First-principles data

Task: estimate the HSE06 hybrid DFT result for Sc2PSe (space group Pmmn) (biaxial ε∥ = +0.75%, (001) plane).
Answer: density of electronic states g(E) within roughly 0.2 eV on either side of the Fermi level 0.264 states/eV per atom, strain energy per atom 1.425 meV atom⁻¹ and mean biaxial stress (tension positive) 1.515 GPa

Q: What does DFT-LDA give for MgZnSSe (space group P2/m)?
A: The density of electronic states g(E) within roughly 0.2 eV on either side of the Fermi level is 0.206 states/eV per atom.

Q: What does DFT (PBEsol) give for CoCu2 intermetallic (space group P-3m1) (biaxial ε∥ = +1.5%, (0001) plane)?
A: The density of electronic states g(E) within roughly 0.2 eV on either side of the Fermi level is 0.801 states/eV per atom, the average vF is 3.844 10⁵ m/s, the DOS spin polarization near EF is -56.78 %, the largest local magnetic moment (spin contribution) is 1.525 μB, the magneto-crystalline anisotropy energy per atom (positive values indicate an easy axis) is 0.025 meV atom⁻¹ and the uniaxial magnetocrystalline anisotropy constant Ku (positive for easy axis) is 0.358 MJ/m³.

Task: estimate the SOGGA result for Ca3Mg3In2Ga intermetallic (space group P-62m) (remark: doubtful).
Answer: density of electronic states g(E) within roughly 0.2 eV on either side of the Fermi level 0.515 states/eV per atom

Task: estimate the DFT-LDA result for HfFePd6 intermetallic (space group P4/mmm).
Answer: density of electronic states g(E) within roughly 0.2 eV on either side of the Fermi level 0.551 states/eV per atom, DOS spin polarization near EF -23.69 %, largest local magnetic moment (spin contribution) 3.336 μB, magneto-crystalline anisotropy energy per atom (positive values indicate an easy axis) 0.022 meV atom⁻¹, uniaxial magnetocrystalline anisotropy constant Ku (positive for easy axis) 0.248 MJ/m³ and orbital moment of the most magnetic element 0.083 μB

Task: estimate the WC result for ZrNbGa intermetallic (space group I4/mmm) (uniaxially strained by +3% along [110]).
Answer: density of electronic states g(E) within roughly 0.2 eV on either side of the Fermi level 0.874 states/eV per atom

Task: estimate the DFT-LDA result for CoPd5 intermetallic (space group R32) (pressurized to 6 GPa).
Answer: density of electronic states g(E) within roughly 0.2 eV on either side of the Fermi level 1.325 states/eV per atom, DOS spin polarization near EF -56.67 % and largest local magnetic moment (spin contribution) 2.043 μB

Q: What does r2SCAN meta-GGA give for Ga5N3Sb2 (space group R3m)?
A: The density of electronic states g(E) within roughly 0.2 eV on either side of the Fermi level is 0.217 states/eV per atom.

Q: What does rev-vdW-DF2 give for the niobium aluminum fluoride NbAlF3 (space group Pm-3m) (fixed NbGaF3 cell)?
A: The density of electronic states g(E) within roughly 0.2 eV on either side of the Fermi level is 1.247 states/eV per atom.

Task: estimate the DFT (PBEsol) result for Al5P4Sb (space group R3m) (uniaxially strained by +1.5% along [0001]).
Answer: density of electronic states g(E) within roughly 0.2 eV on either side of the Fermi level 0.071 states/eV per atom, strain energy per atom 1.938 meV atom⁻¹ and uniaxial stress (tension positive) 1.938 GPa

Task: estimate the r2SCAN meta-GGA result for Pu4As3P (space group Pm-3m) (remark: doubtful: the cells may be in different spin or electronic states, so their differences needn't come from the stated change).
Answer: density of electronic states g(E) within roughly 0.2 eV on either side of the Fermi level 1.065 states/eV per atom, DOS spin polarization near EF 98.79 % and largest local magnetic moment (spin contribution) 4.794 μB

Task: estimate the vdW-DF-cx result for the yttrium titanium cobalt silicide Y2TiCoSi2 (space group P-4m2).
Answer: density of electronic states g(E) within roughly 0.2 eV on either side of the Fermi level 1.001 states/eV per atom, DOS spin polarization near EF 9.13 % and largest local magnetic moment (spin contribution) 0.296 μB

Task: estimate the HSE06 hybrid DFT result for HfNiAgAl intermetallic (space group F-43m).
Answer: density of electronic states g(E) within roughly 0.2 eV on either side of the Fermi level 0.331 states/eV per atom, average vF 4.785 10⁵ m/s, Hill-averaged shear modulus GH 33.02 GPa, Young's modulus E in the Hill approximation 91.21 GPa, elastic constant C11 139.6 GPa and elastic constant C12 122.1 GPa

Task: estimate the r2SCAN meta-GGA result for NbRu5Al4 intermetallic (space group P4/mmm) (pressurized to 6 GPa).
Answer: density of electronic states g(E) within roughly 0.2 eV on either side of the Fermi level 0.570 states/eV per atom

Q: What does r2SCAN meta-GGA give for the tantalum titanium tungsten carbide Ta3TiW2C3 (space group P3m1)?
A: The density of electronic states g(E) within roughly 0.2 eV on either side of the Fermi level is 0.454 states/eV per atom.

Q: What does MS1 give for NbAuIn intermetallic (space group P6_3/mmc)?
A: The density of electronic states g(E) within roughly 0.2 eV on either side of the Fermi level is 0.848 states/eV per atom.